Simulation summary

| crystal | symmetry | method | theoretical electronic band gap [eV] |
|---|---|---|---|
| Cu2Te3 | C2/m | r2SCAN+rVV10 | 0.00 |
| ZnSr2AsP | Cmc2_1 | DD-r2SCANH with spin-orbit coupling | 1.44 |